First-principles data

Crystal	Case	Theory	Remark	Result
amorphous HfO2 with 6.7 OH per nm²	reaction O-H* + Hf(NMe2)4 → O-Hf(NMe2)3* + HNMe2 (Hf(NMe2)4 = tetrakis(dimethylamido)hafnium) at a full inhibitor layer of 1,2-ethanedithiol (bound by ethanedithiol + OH* → C2H5S2* + H2O; 3.3 per nm²), less one molecule per cell,, 1.19 nm² cell	r2SCAN+rVV10	not checked against measurements; one patch of a glass that a learned potential made	energy change of reaction from isolated reactants to adsorbed products -1.58 eV; ΔE, separated reactants → separated products -1.46 eV
TiN(100) (clean surface)	reaction Ru(chd)(CO)3 → Ru(chd)(CO)2* + CO* (Ru(chd)(CO)3 = tricarbonyl(1,3-cyclohexadiene)ruthenium) at a full inhibitor layer of ethanol (bound by EtOH → C2H5O* + ½ H2; 6.7 per nm²), less one molecule per cell,, cell footprint 1.78 nm²	rev-vdW-DF2//r2SCAN+rVV10	not checked against measurements	energy change of reaction from isolated reactants to adsorbed products 1.06 eV